formula & symmetry & method & result \\
\hline
Ba$_{3}$O$_{5}$Ti & I4/mcm, No. 140 & r2SCAN meta-GGA & K$_{0}$ 75 GPa \\
Fm-3m CaTe(100) on F-43m CdTe(100), fit 2 & - & r2SCAN+rVV10 & work per unit area to separate the interface into two free surfaces 0.674 J m⁻²; shortest interfacial contact distance 3.12 angstrom; interface dipole -0.859 eV \\